Calculated properties

ωB97M-V//r2SCAN+rVV10 predicts that Al(NMe2)3 adsorbed on α-quartz SiO2(0001) with 9.7 geminal silanols per nm² (coverage 0.70 per nm², intact) (remark: the same calculation in r2SCAN+rVV10 missed its lab check; counts from the monomer, though the vapour can be largely dimers; at best metastable, as a reacted form is lower in r2SCAN+rVV10) has an adsorption energy (negative if bound) of -0.40 eV.
r2SCAN+rVV10//rev-vdW-DF2 gives an adlayer of CH3 on Mo/N-terminated β-Mo2N(001) (1.08 nm² cell) (remark: not checked against measurements; the surface itself rearranges) an E_ads per adsorbate at 13.0 nm⁻² (average, negative = bound) of -1.17 eV.